With rev-vdW-DF2, we obtain for chd adsorbed on Rh(111) precovered with 2.5 Me-amd per nm² (1.57 nm² cell, Me-amd: N,N'-dimethylacetamidinate, chd: 1,3-cyclohexadiene) a net Bader charge on the adsorbate of -0.28 e, a work function change on adsorption of -0.12 eV and a highest harmonic wavenumber of the adsorbate of 3026 cm-1.
With rev-vdW-DF2, we obtain for H<sub>2</sub>O<sub>2</sub> on acac-precovered Ir(111) (3.1 acac/nm²) (1.61 nm² cell, acac: acetylacetonate) (remark: the layer has a lower arrangement that the search missed; the search may have missed a lower arrangement of the layer) a net Bader charge on the adsorbate of -0.04 e, a work function change on adsorption of 0.31 eV and a highest harmonic wavenumber of the adsorbate of 3562 cm-1.
With rev-vdW-DF2, we obtain for CH<sub>3</sub>CH<sub>2</sub>OH on acac-precovered Mo(110) (2.3 acac/nm²) (1.75 nm² cell, acac: acetylacetonate) (remark: the layer has a lower arrangement that the search missed) a net Bader charge on the adsorbate of 0.00 e, a work function change on adsorption of -0.30 eV and a highest harmonic wavenumber of the adsorbate of 3105 cm-1.